When P63/mmc InGaO3(11-20) on I4mm Pb2ZrTiO6(110) [perovskite (100)] is calculated with r2SCAN+rVV10, the work of separation is 2.02 J/m², the shortest distance across is 1.97 Å and the interface dipole is -0.0759 eV.

When P4/mmm CoPt(001) on P4/nmm BaHfN2(001) is calculated with r2SCAN+rVV10, the shortest distance across is 3.16 Å and the interface dipole is 2.99 eV.

When LaCu2(0001) on top of Ti2O3(0001) is calculated with r2SCAN+rVV10, the work of separation is 1.95 J/m², the shortest distance across is 2.38 Å and the contact potential is -0.778 eV.

We ran a dielectric-dependent hybrid+SOC on the interface of LaInO3 with BaxSr1−xTiO3 (x = 0.5) on NdScO3(001) and found that its hole barrier from the first layer into the second is -0.178 eV, its calculated first layer's gap is 4.91 eV and its calculated second layer's gap is 3.18 eV.

We ran r2SCAN+rVV10 on LaS(100) on top of Co2MnSi(110) and found that its work of separation is 1.96 J/m², its shortest distance across is 2.66 Å and its contact potential is -2.75 eV.

We ran r2SCAN+rVV10 with HSE06 band edges on 1L-MoSe2/AuAl2(111) (remark: this method failed a lab check: a barrier's change between two contacts, against spectra) and found that its electron barrier is 0.653 eV and its hole barrier is 1.15 eV.

When P63/mmc Mg(10-11) on P63/mmc Ru2B3(10-10) is calculated with r2SCAN+rVV10, the work of separation is 2.97 J/m², the shortest distance across is 2.34 Å and the contact potential is -1.24 eV.

When CuGaSe2(110) on top of La2Hf2O7(110) is calculated with r2SCAN+rVV10, the work of separation is 0.698 J/m², the shortest distance across is 1.86 Å and the interface dipole is 1.49 eV.

We ran r2SCAN+rVV10 with HSE06 band edges on the MgSe(100)/P(010) heterojunction and found that its valence offset (film less substrate) is -0.949 eV and its conduction offset (film less substrate) is 1.20 eV.

When the K/InP(100) interface is calculated with DFT (r2SCAN), the interface energy is -0.255 J/m².

When I4/mcm V5Si3(100) on I4/mmm Ca4As2O(001) is calculated with r2SCAN+rVV10, the shortest distance across is 2.67 Å and the interface dipole is 1.58 eV.

When Fm-3m CaO(100) on Fd-3m Ca2Ta2O7(100) is calculated with r2SCAN+rVV10 with HSE06 band edges, the valence offset (film less substrate) is 0.383 eV and the conduction offset (film less substrate) is 1.98 eV.

When Fe3C(010) on top of Ru(0001) is calculated with r2SCAN+rVV10, the work of separation is 5.08 J/m², the shortest distance across is 2.45 Å and the contact potential is -0.760 eV.

We ran r2SCAN+rVV10 on LaMg2(110) on top of ZrRu(110) and found that its work of separation is 2.48 J/m², its shortest distance across is 2.53 Å and its contact potential is -1.15 eV.

When wurtsalt ZnZrN2 (#156) is calculated with HISS, the calculated band gap by HISS is 3.77 eV and the calculated excess of the least direct gap over the band gap by HISS is 0.81 eV.

We ran r2SCAN+rVV10 with HSE06 band edges on P63/mmc Lu(0001) on P42/nmc ZrO2(101) (remark: this method failed a lab check: a barrier's change between two metals on one substrate) and found that its electron barrier is 0.988 eV and its hole barrier is 4.70 eV.